1. 4H-zinc(II) sulfide in #186, +1.2% biaxial strain parallel to (0001): DFT (LDA) energy relative to the unstrained cell 2.750 meV/atom, mean in-plane stress, positive in tension 1.902 GPa
2. ordered AlAs0.5P0.5 in #160, +0.5% biaxial strain parallel to (11-20): DFT-PBE energy relative to the unstrained cell 0.545 meV/atom, mean in-plane stress, positive in tension 0.784 GPa
3. Ta3AlC2 MAX phase, -1.5% biaxial strain parallel to (0001): PET-OMAD-S (machine-learned potential) energy relative to the unstrained cell 6.973 meV/atom, mean in-plane stress, positive in tension -5.986 GPa
4. Pb3Se2Te in #164, -1.5% biaxial strain parallel to (0001): PW91 energy relative to the unstrained cell 3.060 meV/atom, mean in-plane stress, positive in tension -1.035 GPa